{"formula": "Rb2PdF2Br2", "sg": "Pmm2", "xc": "DFT-PBEsol", "bulk modulus B0 [GPa]": 15}
{"formula": "BaSO3", "sg": "P21/m", "lab value": "density = 4.44 g/cm³", "xc": "DFT-r2SCAN", "density ρ [g/cm^3]": 4.428, "average nearest-neighbour interatomic distance [Å]": 1.783, "lattice parameter a [Å]": 4.656, "lattice constant b [Å]": 5.494, "unit-cell edge length c [Å]": 6.630, "angle β between the conventional lattice vectors a and c [degrees]": 106.0}
{"formula": "tristrontium aluminate", "sg": "I4/mmm", "lab value": "Sr3Al2O6 (Pa-3): band gap = 6.3 eV", "xc": "B3PW91", "calculated minimum vertical band gap [eV]": 4.166}
{"formula": "NbPt", "sg": "Amm2", "case": "under uniaxial strain of +1% in the [001] direction", "xc": "DFT (LDA)", "density of electronic states g(E) within roughly 0.2 eV on either side of the Fermi level [states/eV per atom]": 1.080, "strain energy per atom [meV atom⁻¹]": 1.231, "uniaxial normal stress (compression negative) [GPa]": 2.079}
{"formula": "Pd3Mg2In", "sg": "P-3m1", "xc": "PET-OMAD-S (machine-learned potential)", "average volume per atom [A^3/atom]": 16.1}
{"formula": "LaYSbN2", "sg": "I4mm", "xc": "DFT (LDA)", "density of electronic states g(E) within roughly 0.2 eV on either side of the Fermi level [states/eV per atom]": 0.760}
{"formula": "SrMgAg2Si2", "sg": "P-3m1", "xc": "r2SCAN+SOC", "average volume per atom [A^3/atom]": 20.8}
{"formula": "CH5NO2", "sg": "Pc", "case": "at 3 GPa", "xc": "DD-RSH-CAM", "calculated minimum vertical band gap [eV]": 9.241}
{"formula": "Rb2Li2GeO4", "sg": "C2/m", "xc": "optB88-vdW", "calculated E_gap [eV]": 2.08}
{"formula": "ordered PbS0.8Te0.2", "sg": "I-4m2", "xc": "SevenNet-0 (machine-learned potential)", "frequency of the lowest Γ-point optical mode (negative values denote imaginary frequencies) [cm⁻¹]": -40.39}
{"formula": "K2NbSbO6", "sg": "Fm-3m", "case": "using the K2NbBiO6 cell parameters", "xc": "G0W0+BSE", "refractive index at 589 nm including excitonic effects": 2.238}
{"formula": "ordered In0.4Al0.6N", "sg": "R-3m", "case": "at 2.5 GPa", "xc": "DFT-r2SCAN", "lattice parameter a [Å]": 3.020, "unit-cell edge length c [Å]": 37.54, "density ρ [g/cm^3]": 6.393, "average nearest-neighbour interatomic distance [Å]": 2.106, "minimum distance from N to its nearest neighbors [Å]": 2.061, "distance from nitrogen to the furthest atom in its first coordination sphere [Å]": 2.269}
{"formula": "Hf2Ni2GaSb", "sg": "I-42d", "xc": "SevenNet-l3i5 (machine-learned potential)", "formation energy per atom [eV/atom]": -0.65}
{"formula": "BaSrZr2O6", "sg": "R3", "xc": "DFT-HSE06", "calculated E_gap [eV]": 6.16}
{"formula": "Al5P3Bi2", "sg": "R3m", "case": "using the Al5P3Sb2 cell parameters", "xc": "DFT-PBEsol", "density of electronic states g(E) within roughly 0.2 eV on either side of the Fermi level [states/eV per atom]": 0.108}
{"formula": "TaRuRhAl", "sg": "I-4m2", "xc": "PET-OMAD-S (machine-learned potential)", "average volume per atom [A^3/atom]": 14.5}
{"formula": "NiSn", "sg": "P63/mmc", "case": "under uniaxial strain of +1.5% in the [0001] direction", "xc": "WC", "remark": "without LO-TO splitting", "maximum zone-center phonon frequency (no LO-TO splitting) [cm⁻¹]": 274}
{"formula": "MgPtGa3", "sg": "I4mm", "xc": "DFT-HSE06", "calculated E_gap [eV]": 0.00}
{"formula": "Nb2Ni", "sg": "I4/mcm", "case": "(100) plane strained biaxially by +0.8%", "xc": "WC", "density of electronic states g(E) within roughly 0.2 eV on either side of the Fermi level [states/eV per atom]": 1.212}
{"formula": "BaMgSn", "sg": "P4/nmm", "xc": "DFT-r2SCAN", "formation energy per atom [eV/atom]": -0.70}
{"formula": "zinc-blende beryllium telluride", "case": "(110) plane strained biaxially by +1.2%", "xc": "r2SCAN+D3(BJ)", "average volume per atom [A^3/atom]": 22.6}
{"formula": "CaLaCu", "sg": "Cmcm", "case": "on the lattice of CaLaNi", "xc": "DFT-HSE06", "density of electronic states g(E) within roughly 0.2 eV on either side of the Fermi level [states/eV per atom]": 0.801}
{"formula": "ScGa2AlN4", "sg": "I-4", "xc": "DD-RSH-CAM", "calculated E_gap [eV]": 4.74}
{"formula": "Al3NP2", "sg": "Imm2", "xc": "PBEsol+D3(BJ)", "formation energy per atom [eV/atom]": -0.74}
{"formula": "Li3TaSSe3", "sg": "R3m", "xc": "DFT-PBEsol", "Voigt–Reuss–Hill shear modulus [GPa]": 5.69, "E_VRH [GPa]": 14.42, "elastic stiffness c11 [GPa]": 17.18, "elastic stiffness c12 [GPa]": 4.72, "elastic stiffness c13 [GPa]": 8.59}
{"formula": "Mn3FeNi2", "sg": "P4/mmm", "xc": "MEAM (force field)", "remark": "doubtful: it relaxed to a cell whose proportions differ from the given one's by over 8%", "average volume per atom [A^3/atom]": 11.8}
{"formula": "full-Heusler Co2MnGa", "case": "(111) plane strained biaxially by -2%", "xc": "DFT-PBEsol", "frequency of the lowest Γ-point optical mode (negative values denote imaginary frequencies) [cm⁻¹]": 232.9}
{"formula": "GaSbO3", "sg": "R3m", "xc": "DFT-r2SCAN", "formation energy per atom [eV/atom]": -1.69}
{"formula": "LiPd2Ni9", "sg": "P-3m1", "case": "on the lattice of LiPd2Cu9", "xc": "DFT-PBEsol", "remark": "without LO-TO splitting", "maximum zone-center phonon frequency (no LO-TO splitting) [cm⁻¹]": 410}
{"formula": "ordered CdSe0.5Te0.5", "sg": "I-42d", "xc": "PET-OMat-S+D3(BJ) (machine-learned potential)", "lattice thermal conductivity (κxx + κyy + κzz)/3 at 300 K [W/mK]": 3.941, "in-plane (⊥ c) lattice thermal conductivity at 300 K [W/mK]": 3.953, "κph ∥ c at 300 K [W/mK]": 3.917, "orientation-averaged phonon thermal conductivity at 300 K for isotopically pure material [W/mK]": 3.983}
{"formula": "PtPdAgMg", "sg": "Pmmm", "xc": "PET-OMAD-S (machine-learned potential)", "frequency of the lowest Γ-point optical mode (negative values denote imaginary frequencies) [cm⁻¹]": 104.0}
{"formula": "ordered In0.75Al0.25N", "sg": "R3m", "xc": "DFT-PBEsol", "formation energy per atom [eV/atom]": -0.27}